Formula & Space group & System & Method & Theoretical energy gap [eV] \\
\hline
Hf2N2S & No. 164 & +2.25% uniaxial strain along [0001] & PBEsol & 0.86 \\
CuCdAlSe3 & Cm & on the lattice of CuCdAlS3 & HSE06 & 1.96 \\
Ta10NiIr & P-1 & - & optB86b-vdW & 0.00 \\
LiCdSeCl & No. 160 & - & r2SCAN & 2.03 \\